DFT results

According to r2SCAN meta-GGA, Sn at the (10-12)[1-210] symmetric tilt grain boundary in hcp Ru (substituting for Ru 1.9 Å from the boundary plane, one solute atom per 0.69 nm²) (remark: this method missed its lab check) has a segregation energy from a substitutional site in bulk Ru (negative if bound) of -0.12 eV.